{"formula": "GeO₂", "case": "(001) film, roughly 9 angstroms thick", "xc": "optB88-vdW", "ionization potential [eV]": 7.3}
{"formula": "rhombohedral ordered Mg₀.₅Zn₀.₅O(112̄0) surface", "sg": "R3m", "case": "6.5 Å thick film", "xc": "DFT-PBEsol", "ionization potential [eV]": 5.5}
{"formula": "NaLiCl2", "sg": "P4/mmm", "case": "(110) surface, 8.1 Å film", "xc": "DFT-PBEsol", "ionization potential [eV]": 6.7}
{"formula": "rocksalt LiCl(001) surface", "case": "10.1 Å thick film", "xc": "DFT-PBEsol", "ionization potential [eV]": 7.1}
{"formula": "ilmenite-type MgGeO₃(112̄0) surface", "case": "7.4 Å thick film", "xc": "DFT-PBE", "ionization potential [eV]": 7.0}
{"formula": "monoclinic PbSnS₂(100) surface", "sg": "C2/m", "case": "20.6 Å thick film", "xc": "DFT-PBEsol", "ionization potential [eV]": 4.2}
{"formula": "wurtzite GaN(101̄0) surface", "case": "8.3 Å thick film", "xc": "DFT-PBE", "ionization potential [eV]": 5.7, "lab value": "GaN (P63mc): ionisation energy = 7.5 eV (p-type; sum of electron affinity and band gap)"}
{"formula": "BeCdHgSe3", "sg": "P3m1", "case": "(11-20) surface, 6.1 Å film", "xc": "DFT-PBEsol", "ionization potential [eV]": 5.7}
{"formula": "InSb", "case": "(110) film, roughly 9 angstroms thick", "xc": "DFT-PBE", "ionization potential [eV]": 4.6}
{"formula": "tetragonal Cd₂ZnSe₃(100) surface", "sg": "I4̄m2", "case": "8.5 Å thick film", "xc": "DFT-PBEsol", "ionization potential [eV]": 5.7}
{"formula": "HAlS2", "case": "sheet", "xc": "r2SCAN+D3(BJ)-ATM", "ionization potential [eV]": 5.6}
{"formula": "rhombohedral GeBi₂Te₄", "sg": "R3m", "case": "sheet, layer count 1", "xc": "rev-vdW-DF2", "remark": "doubtful", "ionization potential [eV]": 4.8}